| Compound | System | Functional | Remark | Segregation energy at the most stable site, relative to a substitutional site in bulk RhAl (negative = favorable segregation) [eV] |
|---|---|---|---|---|
| Ru substituting for Al at the Σ3 (111)[1-10] symmetric tilt grain boundary in CsCl-type RhAl | one solute atom per 0.61 nm² | r2SCAN meta-GGA | not checked against measurements | -0.61 |